Within r2SCAN+rVV10, the ligand transfer O* + NbCl5 → O-NbCl4* + Cl*, which hands Cl to a top Al atom (originally bonded to 3 O) on pristine amorphous Al2O3 surface (1.11 nm² cell) (remark: one patch of a glass that a learned potential made) is found to have a length of the newly formed Cl-Al bond in the product of 2.12 Å and a length of the newly formed Nb-O bond in the product of 2.18 Å.